clean Si(001)-(2×1) terraces separated by rebonded SB steps, reaction SiH4(g) → SiH3* + H* (dissociative adsorption) at two neighbouring rebonded atoms at a step's foot (bare Si and bare Si), periodic surface cell, 4.73 nm²
functional: transition-state theory on r2SCAN+rVV10
remark: this method missed its lab check on barriers; the steps were kept buckled, though a level form with spins is lower in some methods
log10 of the reaction rate per free site in s⁻¹ from the gas at 1 Torr and 400 °C: 4.7
log10 of the reaction rate per free site in s⁻¹ from the gas at 1 Torr and 600 °C: 4.4
log10 of the reaction rate per free site in s⁻¹ from the gas at 1 Torr and 800 °C: 4.2
log10 of the reaction rate per free site in s⁻¹ from the gas at 1 Torr and 1000 °C: 4.1
log10(k/s⁻¹) from the adsorbed state at 400 °C: 10.8
log10(k/s⁻¹) from the adsorbed state at 600 °C: 11.0

SiO₂(101) (α-cristobalite, 4.9 F/nm²), etch step (*O)SiF3 + H(g) → *OH + SiF3(g) (H• breaking the last Si-O back bond, from the O side; once the site has reacted with 2 HF), supercell cross-section 1.63 nm²
functional: transition-state theory on HSE06-D3(BJ)//r2SCAN+rVV10
remark: this method missed its lab check on barriers; a lower path may exist; semilocal DFT tends to lower or remove radicals' barriers
log10 of the reaction rate per free site in s⁻¹ from the gas phase at 1 Torr and 25 °C: -23.1
log10 of the reaction rate per free site in s⁻¹ from the gas phase at 1 Torr and 250 °C: -10.9
log10 of the reaction rate per free site in s⁻¹ from the gas phase at 1 Torr and 600 °C: -4.5